- ordered W0.5Mo0.5Se2 (space group P-6m2, hexagonal), (0001) plane strained biaxially by +2.4%: GLLB-SC harmonic mean of the directional hole effective masses 0.794 m_e
- Mg2ZnCdO4 (space group P-4m2, tetragonal): RPBE (remark: doubtful) harmonic mean of the directional hole effective masses 0.743 m_e
- GeZr2TiO8 (space group C2/m, monoclinic): PBEsol harmonic mean of the directional hole effective masses 1.830 m_e
- InY3Al2N6 (space group P3m1, trigonal): SCAN harmonic mean of the directional hole effective masses 0.518 m_e
- Ba2SrTi3O9 (space group P4mm, tetragonal): r²SCAN harmonic mean of the directional hole effective masses 1.251 m_e
- rutile SnO2 (space group P42/mnm): PBEsol harmonic mean of the directional hole effective masses 1.441 m_e
- Ba3SnTi2O9 (space group P4/mmm, tetragonal): PBE+U harmonic mean of the directional hole effective masses 1.174 m_e
- ordered GaTe0.5Se0.5 (space group P63mc, hexagonal): PBE+D3(BJ) harmonic mean of the directional hole effective masses 0.150 m_e, Hill-averaged shear modulus GH 17.02 GPa, VRH Young's modulus 42.67 GPa, elastic stiffness c11 78.01 GPa, elastic stiffness c12 20.56 GPa
- ScInAl2O6 (space group R3), -3% uniaxial strain along [0001]: PBE harmonic mean of the directional hole effective masses 0.943 m_e, energy difference ΔE with respect to the unstrained lattice 6.549 meV/atom, uniaxial stress (tension positive) -6.417 GPa
- Sb2STe2, two-dimensional structure, under an in-plane biaxial strain of +1.2%: r²SCAN (remark: doubtful) harmonic mean of the directional hole effective masses 3.732 m_e
- BaCaHf2O6 (space group Pm, monoclinic): LDA (remark: doubtful) harmonic mean of the directional hole effective masses 1.712 m_e
- 1:2 ordered perovskite barium magnesium niobate, -3.6% uniaxial deformation along [0001], cell otherwise fixed: r²SCAN harmonic mean of the directional hole effective masses 1.326 m_e, energy difference ΔE with respect to the unstrained lattice 17.56 meV/atom, uniaxial stress (tension positive) -11.34 GPa
- ZnGe2O5 (space group P-1, triclinic): PBEsol harmonic mean of the directional hole effective masses 2.562 m_e
- SiO2 (space group Cc): PBE (remark: doubtful) harmonic mean of the directional hole effective masses 2.507 m_e
- ordered Sn0.5Si0.5O2 (space group Pc, monoclinic), (001) plane strained biaxially by +1%: PBEsol (remark: doubtful) harmonic mean of the directional hole effective masses 5.629 m_e
- GeSi2N4 (space group Imma, orthorhombic), under biaxial strain of +1.6% in the (001) plane, other dimensions fixed: GFN1-xTB (tight binding) harmonic mean of the directional hole effective masses 1.447 m_e, energy difference ΔE with respect to the unstrained lattice 7.468 meV/atom, mean in-plane stress σ∥ (positive = tensile) 7.602 GPa
- disilicon dinitride oxide (space group Cmc21, orthorhombic), [100] axis strained uniaxially by -1.2%: PBEsol harmonic mean of the directional hole effective masses 2.284 m_e
- Cu2AlGaO4 (space group P-3m1, trigonal), under biaxial strain of -3% in the (0001) plane, other dimensions fixed: WC (remark: doubtful) harmonic mean of the directional hole effective masses 1.934 m_e
- In2GaAlO6 (space group P-6m2, hexagonal), (0001) plane strained biaxially by -1.5%: PBEsol (remark: doubtful) harmonic mean of the directional hole effective masses 2.050 m_e
- Pb4SnTe5 (space group I4/mmm): PBE harmonic mean of the directional hole effective masses 0.142 m_e
- TiGeSi2N4O2 (space group P1, triclinic), +2% uniaxial deformation along [010], cell otherwise fixed: PBEsol harmonic mean of the directional hole effective masses 2.433 m_e, energy difference ΔE with respect to the unstrained lattice 2.736 meV/atom, uniaxial stress (tension positive) 3.764 GPa
- GeBr4 (space group P21/c), at 1 GPa: rev-vdW-DF2 (remark: doubtful) harmonic mean of the directional hole effective masses 1.795 m_e
- polar orthorhombic hafnia (space group Pca21, orthorhombic): PBE harmonic mean of the directional hole effective masses 1.892 m_e
- B2 rubidium bromide, [110] axis strained uniaxially by +1.5%: PBEsol (remark: doubtful) harmonic mean of the directional hole effective masses 1.100 m_e